ωB97M-V//ωB97X-D3(BJ) gives the gas-phase dissociation ZrF4(thf)⁺ (in loosely held pieces) → ZrF4 + THF⁺ (thf: tetrahydrofuran) (remark: not checked against measurements) a dissociation energy at 0 K of 0.27 eV. ωB97M-V//ωB97X-D3(BJ) predicts that the gas-phase dissociation BCl2(OSiMe3)⁺ → BCl2 + OSiMe3⁺ (rearranged) (remark: not checked against measurements) has a dissociation energy at 0 K of 2.79 eV. ωB97M-V//ωB97X-D3(BJ) predicts that gas-phase elimination of the OH⁻ anion from Mo(OH)4⁻ to leave Mo(OH)3 (remark: not checked against measurements; a ground state's spin is unsure) has a dissociation energy at 0 K of 2.73 eV. ωB97M-V//ωB97X-D3(BJ) predicts that the gas-phase dissociation SiMeBr2⁻ → SiMeBr⁻ + Br (remark: not checked against measurements) has a dissociation energy at 0 K of 4.09 eV. ωB97M-V//ωB97X-D3(BJ) gives the gas-phase dissociation Ge(OH)(dmamp)⁺ → Ge(dmamp) + OH⁺ (dmamp: 1-dimethylamino-2-methyl-2-propoxo) (remark: not checked against measurements) a dissociation energy at 0 K of 9.87 eV. ωB97M-V//ωB97X-D3(BJ) predicts that Cl loss from CCl2BrI⁺ to give CClBrI⁺ in the gas phase (remark: not checked against measurements; the ion is at best metastable) has a dissociation energy at 0 K of 1.05 eV. ωB97M-V//ωB97X-D3(BJ) gives the gas-phase dissociation AcOnBu⁻ (in loosely held pieces) → CH3CH2CH2CH2OCO⁻ + CH3 (parent molecule: butyl acetate) (remark: not checked against measurements; the ion is at best metastable) a dissociation energy at 0 K of 2.38 eV. ωB97M-V//ωB97X-D3(BJ) gives the gas-phase dissociation InCl2(Me-amd)⁻ → InCl(Me-amd) + Cl⁻ (Me-amd: N,N'-dimethylacetamidinato) (remark: not checked against measurements) a dissociation energy at 0 K of 1.56 eV. ωB97M-V//ωB97X-D3(BJ) predicts that the gas-phase dissociation 2-C5F8⁺ → CF3CCCF2 + CF3⁺ (parent molecule: octafluoro-2-pentyne) (remark: not checked against measurements) has a dissociation energy at 0 K of 0.86 eV. ωB97M-V//ωB97X-D3(BJ) gives the gas-phase reaction Sn(OH)⁻ → Sn⁻ + OH (remark: not checked against measurements) a dissociation energy at 0 K of 3.39 eV. ωB97M-V//ωB97X-D3(BJ) predicts that Cl atom loss from gas-phase YCl2(SH)⁻ to give YCl(SH)⁻ (remark: not checked against measurements) has a dissociation energy at 0 K of 5.22 eV. ωB97M-V//ωB97X-D3(BJ) predicts that F atom loss from gas-phase CrOF3⁻ to give CrOF2⁻ (remark: not checked against measurements; unsure, as CCSD(T) disagrees; the double hybrid and the other functionals disagree) has a dissociation energy at 0 K of 5.02 eV. ωB97M-V//ωB97X-D3(BJ) predicts that the gas-phase dissociation Ga(NMe2)3⁺ → Ga(NMe2)2⁺ + NMe2 (remark: not checked against measurements) has a dissociation energy at 0 K of 2.04 eV. ωB97M-V//ωB97X-D3(BJ) predicts that the gas-phase dissociation WCp(CO)2(NO)⁺ → WCp(CO)2⁺ + NO (remark: not checked against measurements; far from the other functionals; a ground state's spin is unsure) has a dissociation energy at 0 K of 3.10 eV. ωB97M-V//ωB97X-D3(BJ) predicts that the gas-phase dissociation RhCp(C2H4)(CO)⁺ → Rh(C2H4)(CO)⁺ + Cp (remark: not checked against measurements; a ground state's spin is unsure) has a dissociation energy at 0 K of 3.73 eV. ωB97M-V//ωB97X-D3(BJ) predicts that the gas-phase dissociation IrMe(CO)2⁺ → IrMe(CO)⁺ + CO (remark: not checked against measurements) has a dissociation energy at 0 K of 1.86 eV. ωB97M-V//ωB97X-D3(BJ) gives F atom loss from gas-phase C2F3⁻ to give CF2C⁻ (parent molecule: trifluorovinyl radical) (remark: not checked against measurements) a dissociation energy at 0 K of 4.60 eV. ωB97M-V//ωB97X-D3(BJ) gives O atom loss from gas-phase POBr⁻ to give PBr⁻ (remark: not checked against measurements) a dissociation energy at 0 K of 6.70 eV. ωB97M-V//ωB97X-D3(BJ) gives the gas-phase unimolecular decomposition of the RuF(CO)2 cation to Ru(CO)2 + F⁺ (remark: not checked against measurements; a ground state's spin is unsure) a dissociation energy at 0 K of 13.32 eV. ωB97M-V//ωB97X-D3(BJ) gives the gas-phase dissociation C2F3Br⁻ → CF2CBr⁻ + F (parent molecule: bromotrifluoroethylene) (remark: not checked against measurements) a dissociation energy at 0 K of 3.10 eV. ωB97M-V//ωB97X-D3(BJ) gives the gas-phase dissociation Ru(CO)4(OH2)⁺ → Ru(CO)4 + H2O⁺ (remark: not checked against measurements) a dissociation energy at 0 K of 6.07 eV. ωB97M-V//ωB97X-D3(BJ) gives the gas-phase dissociation GeMe3(Me-amd)⁺ → GeMe2(Me-amd) + CH3⁺ (Me-amd: N,N'-dimethylacetamidinato) (remark: not checked against measurements) a dissociation energy at 0 K of 5.96 eV. ωB97M-V//ωB97X-D3(BJ) predicts that the gas-phase dissociation MoO2Cl(OiPr)⁻ → MoO2(OiPr)⁻ + Cl (remark: not checked against measurements; far from the other functionals) has a dissociation energy at 0 K of 4.35 eV. ωB97M-V//ωB97X-D3(BJ) predicts that the gas-phase dissociation InHCl2⁺ → InCl2 + H⁺ (remark: not checked against measurements) has a dissociation energy at 0 K of 5.81 eV.